compound; functional; remark; result
a single Hf adatom at an A step (with a square microfacet) of Ir(111); GGA-PBEsol; the same calculation in r2SCAN+rVV10 missed its lab check on barriers; "activation energy for adatom hopping on the upper terrace 0.447 eV; migration barrier along the step bottom, by hopping 0.672 eV; hopping barrier for interlayer transport down the step, measured from the upper-edge site 0.956 eV; Ehrlich–Schwoebel barrier for hopping (step-descent saddle energy minus terrace saddle energy) 0.641 eV; step-edge exchange barrier for downward transport, referenced to the adatom at the upper edge 0.832 eV; Ehrlich–Schwoebel barrier for exchange (step-descent saddle energy minus terrace saddle energy) 0.516 eV"
a single Pt adatom at a close-packed step of V(110); GGA-PBEsol; the same calculation in r2SCAN+rVV10 missed its lab check on barriers; "activation energy for adatom hopping on the upper terrace 0.445 eV; migration barrier along the step bottom, by hopping 0.458 eV; hopping barrier for interlayer transport down the step, measured from the upper-edge site 1.323 eV; Ehrlich–Schwoebel barrier for hopping (step-descent saddle energy minus terrace saddle energy) 1.010 eV"
adsorbed Ni monomer at a type-B step (triangular microfacet) on Zr(0001); r2SCAN+rVV10; "this method missed its lab check on barriers; the adatom is metastable, as it's lower once it enters or rearranges the surface; the slab's magnetism may be an artefact"; "activation energy for adatom hopping on the upper terrace 0.166 eV; migration barrier along the step bottom, by hopping 0.121 eV; hopping barrier for interlayer transport down the step, measured from the upper-edge site 1.346 eV; Ehrlich–Schwoebel barrier for hopping (step-descent saddle energy minus terrace saddle energy) 1.087 eV; step-edge exchange barrier for downward transport, referenced to the adatom at the upper edge 0.306 eV; Ehrlich–Schwoebel barrier for exchange (step-descent saddle energy minus terrace saddle energy) 0.046 eV"
lone Bi adatom at a step of Cu(100) whose edge runs along a close-packed row; GGA-PBEsol; the same calculation in r2SCAN+rVV10 missed its lab check on barriers; "activation energy for adatom hopping on the upper terrace 0.549 eV; migration barrier along the step bottom, by hopping 0.238 eV; hopping barrier for interlayer transport down the step, measured from the upper-edge site 1.075 eV; Ehrlich–Schwoebel barrier for hopping (step-descent saddle energy minus terrace saddle energy) 0.482 eV; step-edge exchange barrier for downward transport, referenced to the adatom at the upper edge 0.600 eV; Ehrlich–Schwoebel barrier for exchange (step-descent saddle energy minus terrace saddle energy) 0.007 eV"
adsorbed Mg monomer at a type-B step (triangular microfacet) on Hf(0001); GGA-PBEsol; the same calculation in r2SCAN+rVV10 missed its lab check on barriers; "activation energy for adatom hopping on the upper terrace 0.119 eV; migration barrier along the step bottom, by hopping 0.254 eV; hopping barrier for interlayer transport down the step, measured from the upper-edge site 0.744 eV; Ehrlich–Schwoebel barrier for hopping (step-descent saddle energy minus terrace saddle energy) 0.667 eV; step-edge exchange barrier for downward transport, referenced to the adatom at the upper edge 0.915 eV; Ehrlich–Schwoebel barrier for exchange (step-descent saddle energy minus terrace saddle energy) 0.838 eV"
a single In adatom at an A step (with a square microfacet) of Pd(111); RPBE; "the same calculation in r2SCAN+rVV10 missed its lab check on barriers; the slab's magnetism may be an artefact"; "activation energy for adatom hopping on the upper terrace 0.076 eV; migration barrier along the step bottom, by hopping 0.268 eV; hopping barrier for interlayer transport down the step, measured from the upper-edge site 0.281 eV; Ehrlich–Schwoebel barrier for hopping (step-descent saddle energy minus terrace saddle energy) 0.276 eV; step-edge exchange barrier for downward transport, referenced to the adatom at the upper edge 0.435 eV; Ehrlich–Schwoebel barrier for exchange (step-descent saddle energy minus terrace saddle energy) 0.430 eV"
a single Sn adatom at a B step (with a triangular microfacet) of Ag(111); GGA-PBEsol; "the same calculation in r2SCAN+rVV10 missed its lab check on barriers; the adatom is metastable, as it's lower once it enters or rearranges the surface"; "activation energy for adatom hopping on the upper terrace 0.045 eV; migration barrier along the step bottom, by hopping 0.360 eV; hopping barrier for interlayer transport down the step, measured from the upper-edge site 0.572 eV; Ehrlich–Schwoebel barrier for hopping (step-descent saddle energy minus terrace saddle energy) 0.520 eV; step-edge exchange barrier for downward transport, referenced to the adatom at the upper edge 0.007 eV; Ehrlich–Schwoebel barrier for exchange (step-descent saddle energy minus terrace saddle energy) -0.046 eV"